We ran HISS on the N_C–H complex near the interface between SiO$_2$ and the polar faces of 4H-SiC (3.9 Å deep in 4H-SiC, interface 1, Si-face (0001) 4H-SiC/SiO$_2$) (remark: one site in one model; not checked against measurements) and found that its binding energy (positive if bound) relative to a free H atom (charge +1 before and after) is -0.47 eV.